{"compound": "PdPt3Ni4Sn8", "space_group": "I4mm", "method": "vdW-DF2", "remark": "doubtful: the cell and its end members may not have kept one structure", "PdNiSn2–PtNiSn2 mixing energy (P4mm endmembers as reference) [meV atom⁻¹]": -0.240}